YSbS3 (space group P2_1/m, No. 11), V(S), reduced coordinates (0.46, 0.25, 0.33), position 2e | HSE06 hybrid DFT (remark: further charges may be stable) | ε(+2/0) − Ev: 0.80 eV | Ec − ε(+2/0): 0.58 eV
BaSrAg2Te2F2 (space group P4mm, No. 99) | r2SCAN meta-GGA | hole Fröhlich parameter αh: 2.73 | polaron binding energy Ep (holes): 71 meV
HfS2 (space group R-3m), Gd on Hf's site, in the growth that favours it most | r2SCAN+rVV10 with HSE06 band edges | formation energy ΔEf with the Fermi level at the center of the bandgap: 1.24 eV
Ni6AlSn (space group P4/mmm, No. 123) | r2SCAN+SOC | magnetocrystalline anisotropy coefficient: -0.12 MJ/m³ | magneto-crystalline anisotropy energy E_MCA: -0.014 meV per magnetic atom
BaWO4 (space group P21/c), Cl on O's site, site 4e at 0.14 0.75 0.71, in the growth that favours it most | r2SCAN with HSE06 band edges (remark: further charges may be stable) | formation energy E_f of the defect with charge +1 for a Fermi level at the top of the valence band: -2.22 eV
MoPd4Cu (space group Pmmm, No. 47) | r2SCAN meta-GGA | universal anisotropy index (5G_V/GR + KV/KR − 6): 8.2
In0.1875Ga0.8125N/Al0.0625Ga0.9375N on ZnO(0001) | HSE06+SOC (remark: this method failed a lab check: barrier for holes) | VBM of In0.1875Ga0.8125N relative to Al0.0625Ga0.9375N: 0.139 eV
LaB2O4F (space group Pbca, No. 61), T/K = 300 | r2SCAN meta-GGA | κL at 100 nm grain size: 2.5 W m-1 K-1 | heat-capacity-weighted phonon–phonon linewidth in per cent of frequency: 3.5
Sr3Al2N4 (space group C2/c, No. 15) | r2SCAN meta-GGA | polaron mass for holes: 2.9 m_e
La2NiPt4Ga3 (space group P-4m2) | r2SCAN meta-GGA | C66: 43.6 GPa
CuS2/GaN (0001) interface | r2SCAN meta-GGA | interfacial energy: 0.54 J m⁻²
LaAgTiO4 (space group P4/nmm, No. 129) | r2SCAN+SOC | intrinsic Saa(900 K): -491 μV K⁻¹ | undoped thermopower at 900 K with ∇T along c: -868 μV K⁻¹
TeSe2O6 (space group P2_1/c, No. 14) | r2SCAN+SOC | intrinsic conductivity normalised by the scattering time τ along the axis of highest σ at 900 K: 2.9e-05 ×10¹⁸ per Ω m s | electrical conductivity divided by relaxation time (undoped, second-best conducting axis, 900 K): 2.9e-05 ×10¹⁸ per Ω m s | undoped conductivity-to-relaxation-time ratio in the third most conductive principal direction at 900 K: 3.6e-06 ×10¹⁸ per Ω m s
CuF(OH) bilayer | r2SCAN+rVV10 (remark: this method failed a lab check: normal stiffness) | normal stiffness: 393.5 GPa/nm
Rb8Br3Cl4 (space group C2/m, No. 12) | HSE06 hybrid DFT | computed VBM–CBM gap: 0.61 eV
Y2CoIrB2N2 (space group P-4m2, No. 115) | r2SCAN meta-GGA | main component Vzz of the EFG tensor at Ir: 27.3 ×10²¹ V/m² | asymmetry parameter of the electric field gradient at Ir: 0.00 | magnitude of e²qQ/h at the Ir site: 538 MHz | highest nuclear quadrupole resonance frequency of iridium: 269 MHz | main component Vzz of the EFG tensor at B: -0.83 ×10²¹ V/m²
TbCu3Fe4O12 (space group Im-3, No. 204), T/K = 300 | r2SCAN+U | κL at 100 nm grain size: 3.0 W m-1 K-1 | heat-capacity-weighted phonon–phonon linewidth in per cent of frequency: 2.6
BaSr2Te3 (space group P-3m1, No. 164), holes | HSE06+SOC | Seebeck coefficient (1e+21 cm⁻³ doping, 600 K): 49 μV K⁻¹
RbAuPaSe3 (space group Cmcm, No. 63) | r2SCAN+rVV10 | magnitude of e²qQ/h at the Au site: 135 MHz | highest nuclear quadrupole resonance frequency of gold: 67.7 MHz
θ-Al2O3 (space group C2/m), Si on Al's site next to a vacancy of O | r2SCAN meta-GGA (remark: some electrons of Si_Al–v_O(-4) may be the host's own; Si_Al–v_O(-4) may not be converged) | ε(-1/-4) − Ev: 5.61 eV
MnCo3Zn (space group Cmcm, No. 63) | r2SCAN+SOC | mL(Mn) with spins along the a direction: 0.016 μB | orbital magnetic moment of manganese with spins along c: 0.016 μB
Cu2CdSiSe2S2 (space group Fmm2, No. 42) | HSE06+SOC | S (undoped, τ ∝ 1/DOS, 900 K): -1024 μV K⁻¹
ZnBeTe2 (space group Pmn2_1, No. 31) | r2SCAN+SOC | Seebeck coefficient S of the undoped material at 900 K: -120 μV K⁻¹
LaFe2Al9 (space group P6/mmm) | r2SCAN meta-GGA (remark: The state that began with all its spins parallel has lost its moments, and lies 15 meV per spin above this order in r2SCAN, which is far less than parallel spins do in the model. So its spins don't follow the model, and none of these values can be relied on) | maximum magnon velocity: 210 km/s
La8Au2Zn (space group C2/m, No. 12) | r2SCAN meta-GGA | main component Vzz of the EFG tensor at Au: 20.9 ×10²¹ V/m² | asymmetry parameter of the electric field gradient at Au: 0.41 | magnitude of e²qQ/h at the Au site: 277 MHz | highest nuclear quadrupole resonance frequency of gold: 142 MHz
Aurivillius-phase SrBi2Ta2O9 (space group Cmc2_1, No. 36), Sr(Bi), growth conditions giving the lowest defect formation energy | r2SCAN with HSE06 band edges | formation energy E_f of the defect with charge +3 for a Fermi level at the top of the valence band: -1.86 eV
Ga3SiCN3 (space group Pm, No. 6) | r2SCAN meta-GGA | root-mean-square displacement of Ga along one axis at 0 K: 0.035 Å | root-mean-square displacement of Si along one axis at 0 K: 0.039 Å | root-mean-square displacement of C along one axis at 0 K: 0.048 Å | root-mean-square displacement of N along one axis at 0 K: 0.048 Å
Zr6FeIn2 (space group P-62m) | r2SCAN+SOC | magnetocrystalline anisotropy coefficient: 0.078 MJ/m³ | magneto-crystalline anisotropy energy E_MCA: 0.095 meV per magnetic atom
MoCr2Rh5 (space group I4/mmm, No. 139) | r2SCAN+SOC | magnetocrystalline anisotropy coefficient: 0.015 MJ/m³ | magneto-crystalline anisotropy energy E_MCA: 0.0053 meV per magnetic atom
BaSr2Y6O12 (space group P-6, No. 174) | r2SCAN meta-GGA | conduction-band polaron mass: 2.6 m_e
Ba2HfTiO6 (space group P4mm, No. 99), Hf(Ba) | r2SCAN with HSE06 band edges (remark: further charges may be stable) | Ec − ε(+2/+1): 0.43 eV
chalcopyrite AgGaS2, geometry: r2SCAN | G0W0 and the Wannier-Mott model, for the lowest exciton, which may be dark or indirect (remark: with the binding by the Wannier–Mott model) | computed optical gap E_opt: 2.54 eV [experiment: band gap 2.75 eV (chalcopyrite)]